Calculated properties

compound  symmetry  case  method  result
NaLi2MoF6  R-3  -1.5% uniaxial strain along [0001]  r2SCAN  magnetic moment 0.30 μ_B/atom
Ni₂Ti  Fd3̄m  under uniaxial strain of -0.8% in the [001] direction  PET-OMAD-S (machine-learned potential)  E_strain 0.462 meV atom⁻¹; uniaxial stress σ (positive in tension) -1.486 GPa